Simulation summary

Compound; System; Theory; Remark; Quadrupole coupling C_Q of ¹⁷O [MHz]
InGaZnO4 in the amorphous phase; "O atom (bonded to 1 In and 3 Zn; 2.48 Å from the defect) at an O vacancy (charge +2; the missing O was bonded to 1 In and 3 Zn; nearest metals Zn at 2.0 Å, In at 2.2 Å, Zn at 2.4 Å, Zn at 2.7 Å and Zn at 3.3 Å)"; LAK on r²SCAN geometries; "such values missed their lab check; a learned potential made the glass; includes a lasting rearrangement of the glass"; -2.48
amorphous mixed oxide of indium, gallium and zinc in the atomic proportions 1:1:4; "O atom (bonded to 1 In and 3 Zn; 3.31 Å from the defect) at an O vacancy holding one H (charge +1; as H on metal; the missing O was bonded to 4 Zn; nearest metals Zn at 2.0 Å, Zn at 2.0 Å, Zn at 2.0 Å, Zn at 3.0 Å and Zn at 3.4 Å)"; HSE06 on r²SCAN geometries; "such values missed their lab check; a learned potential made the glass"; -1.66
amorphous mixed oxide of indium, gallium and zinc in the atomic proportions 2:1:1; "O atom (bonded to 3 In and 1 Zn; 3.78 Å from the defect) at an O vacancy holding one H (charge +1; as H on metal; the missing O was bonded to 1 In, 1 Ga and 1 Zn; nearest metals Ga at 1.8 Å, In at 2.3 Å, Zn at 2.6 Å, Ga at 3.3 Å and Zn at 3.5 Å)"; HSE06 on r²SCAN geometries; "such values missed their lab check; a learned potential made the glass"; -3.28